formula & space group & system & theory & remark & result \\
\hline
bare ZrN(100) & - & ordered monolayer of the carboxylic acid C13H26O2 (R-COOH → RCOO* + ½ H2, R = dodecyl), 4.77 molecules per nm², 1 per cell & BEEF-vdW on rev-vdW-DF2 geometries & this kind of calculation missed its lab check; such changes were mostly too negative & work function shift ΔΦ on coating 0.24 eV \\
H$_2$ dissociation (H$_2$* → 2 H*) on Ir(211) with 2.2 preadsorbed Cp ligands per nm² & - & 1.82 nm² surface supercell & rev-vdW-DF2 & this method missed its lab check on clean surfaces' barriers; any barrier to entering the layer is left out; the saddle is mainly another motion than the bond's breaking & E$_{TS}$ − E(gas-phase reactant) -0.02 eV \\
Ge on Ga's site with added H near the interface of SiO2 on the polar faces of GaN & - & in the GaN, 3.2 Å away from interface 1 with SiO$_2$, gallium face (0001) & TASK & one site in one model; shallow levels aren't counted & lowest-energy charge state with the Fermi level at the GaN valence band edge 2 e; thermodynamically stable charge state at E$_F$ = E$_{CBM}$ in GaN 0.00 e \\
regular C-C bond with added NH near the interface of SiO2 on the polar faces of 4H-SiC (model 4) & - & d = 1.1 Å into 4H-SiC, interface 1: SiO$_2$/Si-face 4H-SiC(0001) & HISS & one site in one model; a lower structure may be missing; the defect moves or rebonds away from this site; not checked against measurements & passivation reaction energy (negative if exothermic) exchanging atoms with N2 molecules and H2 molecules (Fermi level at mid-gap of 4H-SiC) -0.04 eV; passivation reaction energy (negative if exothermic) from NH3, releasing H2 (Fermi level at mid-gap of 4H-SiC) 1.18 eV \\
decomposition of surface-bound HCO to surface-bound CH and oxygen adatom on Rh(100) & - & - & harmonic transition-state theory on r2SCAN+rVV10//rev-vdW-DF2 & the same calculation in rev-vdW-DF2 missed its lab check on barriers & base-10 logarithm of the forward reaction rate constant in s⁻¹ at 200 °C 1.7; base-10 logarithm of the forward reaction rate constant in s⁻¹ at 300 °C 3.7; base-10 logarithm of the forward reaction rate constant in s⁻¹ at 400 °C 5.1; log10 k$_b$ (s⁻¹ per site, unit coverages) at 300 °C -0.1 \\
regular Ge-O bond adjacent to the Al$_2$O$_3$/Ge(001) interface & - & 0.1 Å into the amorphous Al2O3 from interface 1, the upper (001) face of Ge against Al2O3, total charge 0, reaction: Ge-O + H2 → Ge-H + H-O & r2SCAN+rVV10 & one path at one site in one model; not checked against measurements & forward energy barrier 0.78 eV; reverse activation energy 0.56 eV; reaction energy (negative = exothermic) 0.22 eV \\
an O dangling bond (backed by one Si) with added H near the interface of amorphous SiO2 on monolayer MoS2 & - & 0.8 Å into the amorphous SiO2 from interface 2 & HSE06+D3(BJ) & one site in one model; shallow levels aren't counted; a lower structure may be missing & stable charge state across the band gap of monolayer MoS$_2$ 0.00 e \\
amorphous indium zinc oxide with an atomic In:Zn ratio of 1:5 & - & Zn atom (bonded to 4 O at 1.96 to 2.07 Å), quenched structure 3, no defects & r²SCAN & such values missed their lab check; a learned potential made the glass & ⁶⁷Zn C_Q 27.0 MHz; asymmetry parameter η of the electric field gradient tensor 0.25 \\
F-substituted a-HfO$_2$ that started with 6.7 OH per nm², with 1.7 F per nm² replacing OH & - & recoil ejection of HfF from the surface, center-of-mass impulse on HfF along the outward normal, with its Hf atom 3.22 Å below the highest atom and 5 Hf-O bonds to the substrate, cell area 1.19 nm², T = 0 K & r²SCAN & not checked against measurements; a learned potential made the glass & single-point removal energy of neutral HfF with no geometry optimization 19.77 eV \\
solid Sn(tBu)2(OAc)2 & - & 4 formula units per primitive cell of the P21/c molecular crystal & r2SCAN-D4//rev-vdW-DF2 & the same calculation in rev-vdW-DF2 missed its lab check on differences between like compounds & heat of sublimation at 298 K 94.9 kJ/mol \\
O vacancy with added H near the interface of amorphous Al$_2$O$_3$ on monolayer WSe$_2$ & - & d$_{int}$ = 1.7 Å (in a-Al$_2$O$_3$, from interface #1) & r2SCAN+rVV10 & one site in one model; one charge is only metastable; the passivant doesn't stay bonded at the defect; a nearby site is lower; a lower state of another sort isn't counted; includes a wider rearrangement of the stack; an unsure charge correction; its depth differs with its charge; the same calculation in HSE06 missed its lab check & CTL (+3/+1) referenced to the VBM of single-layer WSe$_2$ -0.96 eV \\
amorphous indium gallium zinc oxide with an atomic ratio of In:Ga:Zn = 2:3:1 & - & Zn atom (bonded to 4 O; to 5 O without the defect; 3.85 Å from the defect) at an O vacancy (charge +2; the missing O was bonded to 1 In and 2 Ga; nearest metals Ga at 2.2 Å, In at 2.2 Å, Ga at 2.8 Å, Zn at 3.0 Å and In at 3.1 Å) & r²SCAN & such values missed their lab check; a learned potential made the glass & ⁶⁷Zn C_Q 26.7 MHz; asymmetry parameter η of the electric field gradient tensor 0.63 \\
amorphous indium gallium zinc oxide with an atomic ratio of In:Ga:Zn = 4:1:1 & - & O atom (bonded to 4 In; 3.39 Å from the defect) at an O vacancy with one H 4.0 Å away (charge -1; as H on metal; the missing O was bonded to 4 In; the metals nearest to the vacant site are In at 1.7 Å, In at 1.9 Å, In at 2.0 Å, Zn at 3.7 Å and Ga at 3.8 Å) & r²SCAN & such values missed their lab check; a learned potential made the glass; metals trap two of the electrons, and in HSE06 such forms are almost never as stable as charge +1 & C_Q(¹⁷O) -2.61 MHz; asymmetry parameter η of the electric field gradient tensor 0.68 \\
Mo$_2$C & Pbcn & nitrogen interstitial, N kicks out one C and occupies its site, N$_2$ partial pressure of 1 bar, neglecting compound formation & PBEsol on rescaled r2SCAN geometries & not checked against measurements; the lowest interstitial has a host atom off its site, which may take a high barrier to reach; in the undisturbed crystal it would dissolve less, bind to vacancies more strongly and perhaps move faster & log₁₀ c$_{eq}$ (dissolved N atoms per host atom, T = 100 °C) -9.1; log₁₀ c$_{eq}$ (dissolved N atoms per host atom, T = 400 °C) -7.1; log₁₀ c$_{eq}$ (dissolved N atoms per host atom, T = 800 °C) -6.0 \\
a shorted capacitor of wurtzite Al0.67Sc0.33N (0001) between Pt(111) electrodes & - & 8 cation planes thick, ordered alloy with zigzag chains of the rarer cation, fcc Pt strained to fit the film, abrupt single-domain model, with Hf in place of all the outermost cations at its top interface & PBEsol on r2SCAN+rVV10 geometries & not checked against measurements & interface-averaged electron Schottky barrier in the up-polarized state minus that in the down-polarized state -0.85 eV; energy difference between polarization states (up minus down) -0.88 J m⁻² \\
single Sn atom adsorbed at a close-packed step of Pt(100) & - & - & transition-state theory on RPBE with r2SCAN+rVV10's prefactor & the same calculation in r2SCAN+rVV10 missed its lab check on barriers & periphery-diffusion hopping rate per path along the foot of the step at 25 °C 290000 s⁻¹; periphery-diffusion hopping rate per path along the foot of the step at 100 °C 7.5e+06 s⁻¹; periphery-diffusion hopping rate per path along the foot of the step at 250 °C 3e+08 s⁻¹; periphery-diffusion hopping rate per path along the foot of the step at 400 °C 2.3e+09 s⁻¹ \\
an O vacancy holding one H in amorphous In-Hf-Zn oxide (In:Hf:Zn = 3:1:2) & - & Fermi level at the conduction band minimum, against ½O2 and ½H2 & DD-PBE0 & a learned potential made the glass; not checked against measurements & site-to-site standard deviation of the formation energy in charge state +1 0.27 eV \\
otherwise clean Si(111)-2×2 with adatoms & - & band of the bend of GeH bonded to three Si (2 modes per cell) at the reacting site before the step Cl* + H* → HCl(g) (at an adatom and the nearest rest atom (Si-Cl and Ge-H)), 1.5 nm² supercell & r2SCAN+rVV10 & - & lowest harmonic frequency in the band 575 cm⁻¹; maximum harmonic wavenumber among the band's modes 584 cm⁻¹ \\
4H-SiC & - & vanadium-on-silicon substitution next to a phosphorus-on-carbon substitution, 4H polytype, charge +1, Cs but nearly C3v symmetry, atom: the defect's P, with 3 Si and 1 V as neighbours & HSE06 at r2SCAN's lattice & - & largest wavenumber from the one-atom partial Hessian (rest of the lattice frozen) 453 cm⁻¹ \\
gaseous NbF5(NHMe2) & - & name: (dimethylamine)pentafluoroniobium & PBE0-D3(BJ)//ωB97X-D3(BJ) & not checked against measurements & vertical ionization potential 11.38 eV; first adiabatic ionization energy (cation fragmented but still loosely held together) 8.86 eV; adiabatic electron affinity 1.29 eV; vertical detachment energy of the anion 1.94 eV \\
ZnO & - & ruthenium-on-zinc substitution, charge 0, spin 2, about Cs symmetry, nucleus: O with 4 Zn at 1.96 to 1.98 Å, 5.0 Å from the atom with the most spin, mean of 4 alike & r2SCAN on HSE06 geometries & the sign means little, as η is near 1 & electric quadrupole interaction constant eQV_zz/h of O-17 0.27 MHz \\
amorphous gallium zinc oxide with an atomic Ga:Zn ratio of 5:1 & - & O atom (bonded to 3 Ga; 3.59 Å from the defect) at an O vacancy holding one H (charge -1; as H on metal; the missing O was bonded to 3 Ga; nearest metals Ga at 1.5 Å, Ga at 1.5 Å, Ga at 1.8 Å, Ga at 3.3 Å and Ga at 3.5 Å) & r²SCAN & not checked against measurements; a learned potential made the glass; metals trap two of the electrons; without the cell's charged background, about 0.2 eV higher per unit of positive charge; with the core hole its sign may differ & initial-state chemical shift of the O 1s binding energy from its mean in the defect-free film -0.07 eV; O 1s binding energy shift without final-state effects, relative to the same atom in the absence of the defect -0.09 eV \\
glassy ZrO$_2$ & - & reaction Zr-O + HBr → Zr-Br + H-O of one molecule with one Zr-O bond, single reaction site picked for a low TS: breaking bond 1.96 Å, first shell of attacked Zr 6 O, first shell of leaving O 2 Zr, angle at leaving atom 146° & PBE0-D3(BJ) on r2SCAN+rVV10 geometries & barely checked against measurements; a learned potential made the glass; other bonds change too; probably about 0.2 eV too low, to judge by coupled cluster on molecules; the search is unsure in glasses with a metal; next to no barrier is left with zero-point energy & barrier to reaction from the molecule's energetically most favourable state beside the bond 0.07 eV \\
amorphous indium gallium zinc oxide with an atomic ratio of In:Ga:Zn = 1:1:2 & - & O atom (bonded to 1 In, 1 Ga and 1 Zn; 2.88 Å from the defect) at two interstitial H from a split H2 (charge 0; as one H on metal and a hydroxyl; the metals nearest to either H are Zn at 1.6 Å, Zn at 2.5 Å, In at 2.6 Å, In at 2.6 Å and In at 2.8 Å) & r²SCAN & not checked against measurements; a learned potential made the glass; with the core hole its sign may differ & initial-state chemical shift of the O 1s binding energy from its mean in the defect-free film -0.16 eV; O 1s binding energy shift without final-state effects, relative to the same atom in the absence of the defect -0.28 eV \\
amorphous In-Ga-Zn oxide (In:Ga:Zn = 1:2:1) & - & O atom (bonded to 1 In, 1 Ga and 1 Zn at 1.88 to 2.15 Å), defect-free, quenched sample 7 & HSE06 on r2SCAN geometries & such values missed their lab check; a learned potential made the glass; the sign means little, as η is near 1 & C_Q(¹⁷O) 4.01 MHz \\
amorphous indium gallium zinc oxide with an atomic ratio of In:Ga:Zn = 2:1:1 & - & pristine structure & HSE06 ΔSCF on r2SCAN geometries & such values missed their lab check; a learned potential made the glass & sample-averaged shift in mean BE(O 1s) − BE(Ga 2p) from crystalline β-Ga$_2$O$_3$, 8 quenched samples -0.36 eV; Δ⟨BE(O 1s) − BE(Ga 2p)⟩ vs. crystalline β-Ga$_2$O$_3$, lowest of 8 quenched samples -0.44 eV; shift in mean E$_B$(O 1s) − E$_B$(Ga 2p) with respect to crystalline β-Ga$_2$O$_3$, largest of 8 quenched samples -0.25 eV; 1-standard-deviation spread of the change in the mean oxygen 1s minus gallium 2p binding energy difference over 8 quenched samples 0.08 eV; sample-averaged shift (8 quenched samples) in the mean O 1s minus In 3d binding-energy difference, referenced to crystalline In$_2$O$_3$ 0.01 eV; change in the mean O 1s − In 3d binding-energy difference relative to crystalline In$_2$O$_3$, lowest of 8 quenched samples -0.05 eV \\
amorphous In-Ga oxide (In:Ga = 3:1) & - & O atom (bonded to 3 In; 2.05 Å from the defect) at an O vacancy holding two H (charge +2; as one H on metal and a hydroxyl; the missing O was bonded to 2 In and 2 Ga; nearest metals Ga at 1.8 Å, In at 2.4 Å, Ga at 2.4 Å, In at 2.4 Å and Ga at 3.4 Å) & r²SCAN & such values missed their lab check; a learned potential made the glass & C_Q(¹⁷O) 2.87 MHz; asymmetry parameter η of the electric field gradient tensor 0.11 \\
β-Si$_3$N$_4$(0001) surface with 6.0 NH$_2$ and 6.0 NH groups per nm² & - & C atom (in a molecule with no bond to the surface; bonded to H and 2 C; one of 5 alike) of intact adsorbed SiPh(OMe)3, coverage = 0.67/nm2 & r2SCAN on r2SCAN+rVV10 geometries & - & Q$_{Bader}$ of C (ground state) -0.04 e; max–min spread in initial-state C 1s chemical shifts among like atoms 0.29 eV \\
O$_2$ on unpassivated, bare Ru(10-10) & - & undissociated, 1.09 molecules/nm² & r2SCAN+rVV10 & at best metastable, as a reacted form is lower in r2SCAN+rVV10 & surface preparation energy (distortion to the adsorption geometry) 0.26 eV; adsorbate contribution to the deformation energy 1.20 eV; interaction energy between the deformed adsorbate and the deformed surface -3.59 eV; nonlocal vdW term of the adsorption energy -0.20 eV; zero-point vibrational energy difference upon adsorption 0.03 eV; top harmonic vibrational wavenumber of the adsorbate 857 cm⁻¹ \\
ZrHfO$_4$ & Pc & hydrogen interstitial next to a carbon-on-oxygen substitution, 2Hf+2Zr-coordinated O site (mean 2.19 Å), net spin polarization 1 μB in the 0 charge state and 0 μB in the -1 charge state, 0 state taken in its metastable configuration & HISS & one charge is never the lowest (negative U); such values missed their lab check & vertical emission energy for radiative capture of an electron by the defect in charge state 0 2.20 eV; vertical photoionization energy for electron emission from charge state -1 4.48 eV \\
F on O's site in amorphous Ga-Zn oxide (Ga:Zn = 2:1) & - & at an O site originally bonded to Ga at 1.83 Å, Ga at 1.84 Å, Zn at 2.02 Å & HSE06 (relaxed in HSE06) & a learned potential made the glass; not checked against measurements; one site in one model & Fermi level, counted upwards from the conduction band minimum, at which the ion takes two electrons and parts into a neutral O vacancy and a distant ion (charge +1) 0.17 eV \\
Sc-Mo co-doped m-ZrO$_2$ (P21/c), 12.5 cat% Sc and 6.25 cat% Mo & - & no applied stress, one SQS realization with cell contents Zr$_{26}$Sc$_4$Mo$_2$O$_{64}$ & GGA-PBEsol & - & average clamped static dielectric constant 22.2; lowest principal low-frequency permittivity at constant strain, electronic plus ionic 17.7; ε$_2$^S (static, ε$_1$^S ≤ ε$_2$^S ≤ ε$_3$^S, principal values) 23.0; largest principal static dielectric constant at fixed strain 25.7 \\